rev-vdW-DF2 on r²SCAN+rVV10 geometries gives the reaction Si-O + CH3OH → Si-OCH3 + H-O of one molecule with one Si-O bond in amorphous organosilicate dielectric (SiCOH) with a CH2 bridge fraction of 0.25 (model composition Si32C16O48H32) (a single typical 1.62 Å bond between the attacked Si (bound to 3 O, 1 C) and the leaving O (bound to 2 Si, bond angle 143°)) (remark: not checked against measurements; the glass is a bond-switching model) a reactant complex energy with respect to the isolated molecule and the empty glass of -0.56 eV.
r²SCAN+rVV10 predicts that the reaction Zr-O + H2 → Zr-H + H-O of one molecule with one Zr-O bond in amorphous-phase Zr2Al2O7 (one bond selected for low product energy, r = 2 Å, CN(attacked Zr) = 6 O, CN(leaving O) = 3 Zr, angles to the bond at the leaving atom 103° and 126°) (remark: not checked against measurements; a learned potential made the glass; other bonds change too; the search is unsure in glasses with a metal) has a reactant complex energy with respect to the isolated molecule and the empty glass of 0.62 eV.
rev-vdW-DF2 on r²SCAN+rVV10 geometries predicts that the reaction Ta-O + HBr → Ta-Br + H-O of one molecule with one Ta-O bond in amorphous-phase Ta2O5 (local geometry of one bond selected for a low transition state: length 2.01 Å, Ta–O–Ta angles involving it 100° and 141°, 5 O nearest neighbours at the attacked Ta, 3 Ta at the leaving O) (remark: not checked against measurements; a learned potential made the glass; the search is unsure in glasses with a metal) has a reactant complex energy with respect to the isolated molecule and the empty glass of 0.39 eV.
r²SCAN on r²SCAN+rVV10 geometries gives the reaction Ge-Se + HF → Ge-F + H-Se of one molecule with one Ge-Se bond in amorphous-phase GeSe2 (scission of a representative 2.38 Å bond, with 4 Se around the attacked germanium and 2 Ge subtending 80° at the leaving selenium) (remark: not checked against measurements; a learned potential made the glass) a reactant complex energy with respect to the isolated molecule and the empty glass of -0.24 eV.
PBE0-D3(BJ) on r²SCAN+rVV10 geometries predicts that the reaction Al-O + HBr → Al-Br + H-O of one molecule with one Al-O bond in amorphous-phase Al3O3N (one typical site, r(Al–O) = 1.84 Å, CN of attacked Al = 4 O + 1 N, CN of leaving O = 3 Al, θ(Al–O–Al) = 95°, 122° from the reacting bond) (remark: not checked against measurements; a learned potential made the glass; other bonds change too; the search is unsure in glasses with a metal) has a reactant complex energy with respect to the isolated molecule and the empty glass of 3.54 eV.
PBE0-D3(BJ) on r²SCAN+rVV10 geometries predicts that the reaction Si-O + HBr → Si-Br + H-O of one molecule with one Si-O bond in amorphous Hf2Si2O5N2 (at one 1.61 Å bond picked for a low transition state, with the attacked Si bonded to 3 O and 1 N, and the leaving O to 2 Si at an angle of 176° to the bond) (remark: not checked against measurements; a learned potential made the glass; other bonds change too; the search is unsure in glasses with a metal) has a reactant complex energy with respect to the isolated molecule and the empty glass of 0.45 eV.
r²SCAN on r²SCAN+rVV10 geometries gives the reaction Ge-Ge + H2S → Ge-SH + H-Ge of one molecule with one Ge-Ge bond in amorphous GeSe (at one 2.6 Å bond picked as typical, with the attacked Ge bonded to 3 Se and 1 Ge, and the leaving Ge to 2 Se and 1 Ge at angles of 94° and 103° to the bond) (remark: not checked against measurements; a learned potential made the glass; other bonds change too) a reactant complex energy with respect to the isolated molecule and the empty glass of 1.16 eV.
PBE0-D3(BJ) on r²SCAN+rVV10 geometries gives the reaction Si-CH3 + HBr → Si-Br + CH4 of one molecule with one Si-CH3 bond in hydrogenated amorphous silicon carbide (SiC:H) with 42% H (modelled as Si40C44H60) (at one 1.88 Å bond picked for a low transition state, with the attacked Si bonded to 4 C, and the leaving C to 3 H and 1 Si at angles of 106°, 108° and 120° to the bond) (remark: not checked against measurements; the glass is a bond-switching model) a reactant complex energy with respect to the isolated molecule and the empty glass of 0.39 eV.
rev-vdW-DF2 on r²SCAN+rVV10 geometries gives the reaction S-S + H2O → S-OH + H-S of one molecule with one S-S bond in amorphous GeS2 (at one 2.06 Å bond picked for a low transition state, with the attacked S bonded to 1 S and 1 Ge, and the leaving S to 1 S and 1 Ge at an angle of 100° to the bond) (remark: not checked against measurements; a learned potential made the glass) a reactant complex energy with respect to the isolated molecule and the empty glass of -0.45 eV.
PBE0-D3(BJ) on r²SCAN+rVV10 geometries predicts that the reaction P=O + H2 → P(H)-OH of one molecule with one P=O bond in P-doped amorphous SiO2 (PSG) with eight Si atoms for every P atom (simulation cell Si32P4O74) (attack on P with 4 O ligands, at one double bond of length 1.46 Å selected for a low TS, its O attached to 1 P) (remark: not checked against measurements; the glass is a bond-switching model) has a reactant complex energy with respect to the isolated molecule and the empty glass of -0.05 eV.
PBE0-D3(BJ) on r²SCAN+rVV10 geometries gives the reaction Si-O + H2 → Si-H + H-O of one molecule with one Si-O bond in amorphous Si40O70 (SiOₓ, x = 1.75) (one Si–O–Si linkage of 135° picked for low TS energy, reacting bond 1.65 Å, with 3 O and 1 Si on the attacked Si and 2 Si on the leaving O) (remark: not checked against measurements; the glass is a bond-switching model) a reactant complex energy with respect to the isolated molecule and the empty glass of -0.13 eV.
r²SCAN on r²SCAN+rVV10 geometries gives the reaction Ca-O + HF → Ca-F + H-O of one molecule with one Ca-O bond in amorphous-phase CaMgSi2O6 (one typical bond of length 2.36 Å, attacked Ca linked to 6 O, leaving O linked to 1 Si, 1 Mg and 1 Ca making 104° and 129° with the bond) (remark: not checked against measurements; a learned potential made the glass; other bonds change too; the search is unsure in glasses with a metal) a reactant complex energy with respect to the isolated molecule and the empty glass of -0.51 eV.